Simulation summary

When the second transition state in the aqueous cleavage of the Si-C bond of Si(OH)F2-CH2SiH3 (a cluster model of SiC or SiCO) by water (helped by ethylenediamine) (3 further explicit waters, etchant at 1 mol/L, associative path; at this point: Si-C breaks and 2 H transfers) is calculated with ωB97M-V/SMD//B3LYP-D4, the Wiberg bond index (WBI) for the Si-C bond to the departing group is 0.19, the q_IAO(central Si) is 1.92 e and the leaving C atom charge (IAO) is -1.21 e.
When the second intermediate in the aqueous cleavage of the Si-C bond of SiF3-CF3 (a cluster model of a low-k film, as made or after a plasma) by F⁻ (3 further explicit waters, etchant at 1 mol/L, associative path; at this point: adduct) is calculated with ωB97M-V/SMD//B3LYP-D4, the Wiberg bond index (WBI) for the Si-C bond to the departing group is 0.60, the q_IAO(central Si) is 1.86 e, the leaving C atom charge (IAO) is 0.54 e and the Si–O Wiberg index for the newly created bond is 0.37.
We ran ωB97M-V/SMD//B3LYP-D4 on the first transition state in the aqueous cleavage of the Si-C bond of Si(OH)2-CH2 in the ring Si(OH)2CH2(SiH2CH2)2 (a cluster model of SiC or SiCO) by HF (3 further explicit waters, etchant at 1 mol/L, associative path; at this point: Si-F forms and 2 H transfers) and found that its Wiberg bond index (WBI) for the Si-C bond to the departing group is 0.79, its q_IAO(central Si) is 1.69 e, its leaving C atom charge (IAO) is -1.10 e and its Wiberg bond order of the Si–F bond being formed is 0.18.
We ran ωB97M-V/SMD//B3LYP-D4 on the intermediate in the aqueous oxidation of the Si-C bond of Si(OSiH3)(OH)2-CH3 (a cluster model of a low-k organosilicate) by peracetic acid (3 further explicit waters, etchant at 1 mol/L, multistep oxidation; at this point: adduct) and found that its Wiberg bond index (WBI) for the Si-C bond to the departing group is 0.78, its q_IAO(central Si) is 1.77 e and its leaving C atom charge (IAO) is -0.92 e.